Simulation summary

GGA-PBEsol run on ScLuGa2O6 (Cm, #8) finished: energy of mixing from GaLuO3 and GaScO3 in the Cm structure = -12.23 meV/atom
GGA-PBEsol run on palladium (Fd-3m, #227), (001) surface, 8.4 Å film finished: surface energy = 1.8 J/m² [expt.: Pd (fcc, Fm-3m): mean surface energy = 2.1 J/m²]
GGA-PBE run on NiPtIr2Si4 (Pm, #6), Si-site Sb (site 2 of 4), 1 in 16 finished: substitution energy = 1.7 eV
r²SCAN run on Cd3HgSe2S2 (Pm) (remark: doubtful: it includes the strain energy of another functional's geometry) finished: energy of mixing from Cd3HgSe4 and Cd3HgS4 in the Pm structure = 3.419 meV/atom
PBE+D3(BJ) run on MoSeTe (P6_3mc, #186), two-dimensional crystal, 2 layers finished: cleavage energy = 0.7 J/m²
GGA-PBE run on NbMo2 (P-3m1), (0001) surface, 11.2 Å film finished: density of states within about 0.2 eV of the Fermi level = 0.906 states/eV per atom
HSE06@PBE run on bismuth sesquioxide (R-3c, #167), (0001) surface, 4.6 Å film finished: electron affinity = 2.4 eV
r²SCAN run on FeB-type titanium monosilicide (Pnma, #62), neutral Ti-on-Si antisite, 32-atom cell, Ti-rich finished: formation energy = 1.3 eV
r2SCAN+D3(BJ) run on GaInSSe (R3m, #160), two-dimensional crystal, 1 layer finished: cleavage energy = 0.3 J/m²
GGA-PBE run on Zr2S3Se (P-3m1, #164) finished: calculated widest gap near the Fermi level = 0.381 eV, calculated gap between filled and empty levels = 0.381 eV
GGA-PBE run on Li4Mg2SiSn (Cmm2, #35), neutral Li vacancy (site 1 of 5), 32-atom cell (remark: doubtful) finished: net spin moment of the cell = 0.002 μB, largest spin moment on one atom = 0.000 μB
r2SCAN+D4 run on MgHg3O4 (P3m1) finished: volume = 16 Å³ per atom
GGA-PBE run on double perovskite Ba2LiReO6 (Fm-3m) finished: volume = 14 Å³ per atom
GGA-PBEsol run on Be2CaGe2 (Cmme, #67), Ge-site In (5-fold site), 1 in 12 finished: substitution energy = 1.1 eV
GGA-PBEsol run on Sc2AsPO8 (I-4m2, #119) (remark: doubtful) finished: mean electron effective mass = 0.90 electron masses
GGA-PBE run on titanium(III) bromide, two-dimensional crystal (remark: doubtful) finished: density of states within about 0.4 eV of the Fermi level = 0.765 states/eV per atom, spin polarisation near the Fermi level = 98.23 %